Relaxed structures from a DFT study of C on As's site in BAs (F-43m)

They can include metastable forms, forms that only their symmetry keeps from distorting, and reference structures, such as a clean host or a free molecule. Many lattices were held, and may come from another functional. Learned potentials proposed many of the starting structures, and made any amorphous part.

A supercell with the defect (31 As, 32 B and 1 C atoms, charge -1), relaxed in r2SCAN:
64
Lattice="0 9.569 0 -9.569 0 0 0 0 9.569" pbc="T T T"
B -4.76 0.024 0
B -7.199 7.155 0.002
B -2.193 2.592 0.191
B -0.199 4.585 0.199
As -8.423 1.247 1.188
As -3.54 1.245 1.198
As -5.98 3.589 1.196
C -1.206 3.579 1.205
As -8.425 5.928 1.205
As -3.538 5.931 1.188
As -5.981 8.373 1.196
As -1.196 8.373 1.196
B -0.191 2.592 2.193
B -2.193 4.593 2.193
B -7.198 0.025 2.391
B -2.393 0.008 2.393
B -4.777 2.391 2.393
B -7.178 4.79 2.395
B -9.564 7.176 2.395
B -4.759 7.155 2.391
As -1.198 1.245 3.539
As -8.423 3.596 3.538
As -3.539 3.586 3.539
As -1.188 5.931 3.538
As -5.984 1.201 3.583
As -5.976 5.977 3.585
As -8.376 8.378 3.585
As -3.584 8.37 3.583
B -4.783 0.002 4.783
B 0 0.024 4.76
B -7.198 2.394 4.759
B -2.393 2.392 4.777
B -9.563 4.791 4.779
B -4.76 4.785 4.76
B -7.175 7.178 4.784
B -2.391 7.155 4.759
As -8.376 1.199 5.976
As -3.584 1.201 5.984
As -5.981 3.588 5.981
As -1.196 3.589 5.98
As -8.377 5.976 5.986
As -3.585 5.977 5.976
As -5.98 8.373 5.98
As -1.196 8.373 5.981
B -7.175 0.001 7.175
B -2.391 0.025 7.199
B -9.564 2.389 7.178
B -4.759 2.394 7.198
B -7.199 4.782 7.199
B -2.395 4.79 7.178
B -4.784 7.178 7.175
B -0.002 7.155 7.199
As -5.976 1.199 8.376
As -1.188 1.247 8.423
As -8.425 3.579 8.425
As -3.538 3.596 8.423
As -1.206 5.928 8.425
As -5.986 5.976 8.377
As -8.377 8.367 8.377
As -3.585 8.378 8.376
B -9.563 0.005 9.563
B -7.178 2.389 9.564
B -4.779 4.791 9.563
B -2.395 7.176 9.564

A supercell with the defect (31 As, 32 B and 1 C atoms, charge -1), relaxed in HSE06:
64
Lattice="0 9.569 0 -9.569 0 0 0 0 9.569" pbc="T T T"
B -4.76 0.025 0
B -7.199 7.155 0.003
B -2.191 2.593 0.192
B -0.2 4.585 0.2
As -8.424 1.247 1.189
As -3.539 1.245 1.198
As -5.98 3.588 1.196
C -1.205 3.58 1.205
As -8.426 5.928 1.205
As -3.537 5.929 1.189
As -5.981 8.373 1.197
As -1.196 8.373 1.196
B -0.192 2.593 2.192
B -2.192 4.592 2.192
B -7.199 0.026 2.39
B -2.393 0.008 2.393
B -4.777 2.392 2.393
B -7.178 4.79 2.395
B -9.564 7.176 2.395
B -4.759 7.155 2.39
As -1.198 1.245 3.539
As -8.424 3.596 3.537
As -3.539 3.586 3.539
As -1.189 5.929 3.537
As -5.984 1.201 3.584
As -5.976 5.977 3.586
As -8.377 8.377 3.586
As -3.584 8.369 3.584
B -4.782 0.002 4.782
B 0 0.025 4.76
B -7.199 2.395 4.759
B -2.393 2.392 4.777
B -9.563 4.79 4.779
B -4.76 4.784 4.76
B -7.175 7.178 4.783
B -2.39 7.155 4.759
As -8.377 1.199 5.976
As -3.584 1.201 5.984
As -5.981 3.588 5.981
As -1.196 3.588 5.98
As -8.377 5.976 5.986
As -3.586 5.977 5.976
As -5.98 8.373 5.98
As -1.197 8.373 5.981
B -7.175 0.001 7.175
B -2.39 0.026 7.199
B -9.564 2.39 7.178
B -4.759 2.395 7.199
B -7.199 4.782 7.199
B -2.395 4.79 7.178
B -4.783 7.178 7.175
B -0.003 7.155 7.199
As -5.976 1.199 8.377
As -1.189 1.247 8.424
As -8.426 3.579 8.426
As -3.537 3.596 8.424
As -1.205 5.928 8.426
As -5.986 5.976 8.377
As -8.377 8.367 8.377
As -3.586 8.377 8.377
B -9.563 0.006 9.563
B -7.177 2.39 9.564
B -4.779 4.791 9.563
B -2.395 7.176 9.564

A supercell with the defect (31 As, 32 B and 1 C atoms, charge -1), relaxed in PBEsol:
64
Lattice="0 9.569 0 -9.569 0 0 0 0 9.569" pbc="T T T"
B -4.759 0.025 0.001
B -7.2 7.154 0.004
B -2.187 2.598 0.195
B -0.206 4.579 0.206
As -8.425 1.25 1.191
As -3.537 1.248 1.195
As -5.98 3.588 1.196
C -1.207 3.578 1.207
As -8.428 5.925 1.204
As -3.535 5.928 1.191
As -5.981 8.373 1.197
As -1.196 8.373 1.196
B -0.195 2.598 2.187
B -2.187 4.589 2.187
B -7.199 0.026 2.39
B -2.392 0.009 2.392
B -4.776 2.392 2.392
B -7.178 4.789 2.395
B -9.564 7.176 2.395
B -4.758 7.154 2.39
As -1.195 1.248 3.537
As -8.426 3.594 3.535
As -3.537 3.59 3.537
As -1.191 5.928 3.535
As -5.983 1.201 3.583
As -5.976 5.977 3.586
As -8.377 8.377 3.586
As -3.583 8.37 3.583
B -4.783 0.002 4.783
B -0.001 0.025 4.759
B -7.199 2.394 4.758
B -2.392 2.392 4.776
B -9.563 4.79 4.778
B -4.759 4.784 4.759
B -7.176 7.178 4.784
B -2.39 7.154 4.758
As -8.377 1.199 5.976
As -3.583 1.201 5.983
As -5.981 3.588 5.981
As -1.196 3.588 5.98
As -8.378 5.976 5.986
As -3.586 5.977 5.976
As -5.981 8.373 5.981
As -1.197 8.373 5.981
B -7.176 0.001 7.176
B -2.39 0.026 7.199
B -9.564 2.39 7.178
B -4.758 2.394 7.199
B -7.2 4.781 7.2
B -2.395 4.789 7.178
B -4.784 7.178 7.176
B -0.004 7.154 7.2
As -5.976 1.199 8.376
As -1.191 1.25 8.425
As -8.428 3.581 8.428
As -3.535 3.594 8.425
As -1.204 5.925 8.428
As -5.986 5.976 8.378
As -8.377 8.367 8.377
As -3.586 8.377 8.376
B -9.563 0.006 9.563
B -7.178 2.39 9.564
B -4.778 4.79 9.564
B -2.395 7.176 9.564

A supercell with the defect (31 As, 32 B and 1 C atoms, charge -1), relaxed in RPBE:
64
Lattice="0 9.569 0 -9.569 0 0 0 0 9.569" pbc="T T T"
B -4.759 0.025 0.001
B -7.2 7.154 0.004
B -2.189 2.596 0.194
B -0.204 4.581 0.204
As -8.425 1.249 1.192
As -3.537 1.248 1.193
As -5.98 3.589 1.196
C -1.206 3.578 1.206
As -8.428 5.926 1.202
As -3.535 5.928 1.192
As -5.981 8.373 1.196
As -1.196 8.373 1.196
B -0.194 2.596 2.189
B -2.189 4.59 2.189
B -7.199 0.026 2.39
B -2.392 0.009 2.392
B -4.776 2.392 2.392
B -7.178 4.789 2.395
B -9.564 7.176 2.395
B -4.758 7.154 2.39
As -1.194 1.248 3.536
As -8.425 3.593 3.535
As -3.536 3.591 3.536
As -1.192 5.928 3.535
As -5.983 1.201 3.583
As -5.976 5.977 3.585
As -8.376 8.377 3.585
As -3.583 8.371 3.583
B -4.783 0.002 4.783
B -0.001 0.025 4.759
B -7.199 2.395 4.758
B -2.392 2.392 4.776
B -9.564 4.79 4.778
B -4.759 4.784 4.759
B -7.176 7.178 4.784
B -2.39 7.154 4.758
As -8.376 1.199 5.976
As -3.583 1.201 5.983
As -5.981 3.588 5.981
As -1.196 3.589 5.98
As -8.378 5.976 5.986
As -3.585 5.977 5.976
As -5.98 8.373 5.98
As -1.197 8.373 5.981
B -7.176 0.001 7.176
B -2.39 0.026 7.199
B -9.564 2.39 7.178
B -4.758 2.395 7.199
B -7.2 4.78 7.2
B -2.395 4.789 7.178
B -4.784 7.178 7.176
B -0.004 7.154 7.2
As -5.976 1.199 8.376
As -1.192 1.249 8.425
As -8.428 3.582 8.428
As -3.535 3.593 8.425
As -1.203 5.926 8.428
As -5.986 5.976 8.378
As -8.378 8.368 8.378
As -3.585 8.377 8.376
B -9.564 0.006 9.564
B -7.178 2.39 9.565
B -4.778 4.79 9.564
B -2.395 7.176 9.564
